WInCsO4BrCl [Cmce]
functional: HSE06
calculated energy gap: 4.8 eV

VTaSi [Pnma]
functional: r²SCAN
elastic shear modulus: 131 GPa
modulus of elasticity: 328 GPa

TaMg2N3 [Cmc21]
functional: r²SCAN, for one domain at 0 K
absolute c-axis piezoelectric strain coefficient d_33: 25.0 pC/N

Ni3Mg2O8 [P63mc], temperature: 600, bands: hse06, doping: 21
functional: Boltzmann transport at a constant relaxation time (r²SCAN's bands fitted to HSE06's, with spin-orbit coupling)
S (p-type, 10²¹ cm⁻³, 600 K, constant τ): 212 μV K⁻¹
hole transport effective mass at 600 K and a carrier density of 10²¹ cm⁻³: 6.07 m₀
hole complexity factor at 600 K and p = 10²¹ cm⁻³: 0.8
p-type power factor maximised over carrier concentration at 600 K for a 10 fs scattering time: 20.8 μW/(cm K²)
best-axis power factor S²σ at optimal hole doping at 600 K for a relaxation time of 10 fs: 26.4 μW/(cm K²)
ratio of the maximum p-type power factor along the best axis to the worst-axis power factor at the same carrier concentration and 600 K: 2.7